harmonic transition-state theory on optB88-vdW//rev-vdW-DF2 gives the reaction CH3C(CH2)CH3* → CH3C(CH)CH3* + H* on Ir(111) (remark: the same calculation in rev-vdW-DF2 missed its lab check on barriers) a log10 k_fwd (s⁻¹) at 200 °C of 10.0, a log10 k_fwd (s⁻¹) at 300 °C of 10.4, a log10 k_fwd (s⁻¹) at 400 °C of 10.8, a lg(k_rev/s⁻¹) at 300 °C, site-normalised, unit coverages of 8.1 and a common logarithm of the reaction probability per molecule striking the surface from the gas at 300 °C of 0.0.

harmonic transition-state theory on optB88-vdW//rev-vdW-DF2 gives decomposition of adsorbed CNH₂ to adsorbed NH₂ and adsorbed atomic carbon on Al/Ir-terminated IrAl(110) (remark: the same calculation in rev-vdW-DF2 missed its lab check on barriers; the surface itself rearranges) a log10 k_fwd (s⁻¹) at 200 °C of -2.2, a log10 k_fwd (s⁻¹) at 300 °C of 0.5, a log10 k_fwd (s⁻¹) at 400 °C of 2.4 and a lg(k_rev/s⁻¹) at 300 °C, site-normalised, unit coverages of 8.0.